First-principles data

gaseous Rh(hfac)(cod)⁻, anion of: (1,5-cyclooctadiene)(hexafluoroacetylacetonato)rhodium; ωB97M-V//ωB97X-D3(BJ); lowest-energy spin multiplicity 2
gaseous Mo(CO)2(NH3), name: amminedicarbonylmolybdenum; ωB97M-V//ωB97X-D3(BJ) (remark: a ground state's spin is unsure); lowest-energy spin multiplicity 1
gaseous VO(OMe)2⁺, cation of: dimethoxooxovanadium; ωB97M-V//ωB97X-D3(BJ); lowest-energy spin multiplicity 1
gaseous Nb(OEt)2⁺, cation of: diethoxoniobium; ωB97M-V//ωB97X-D3(BJ); lowest-energy spin multiplicity 3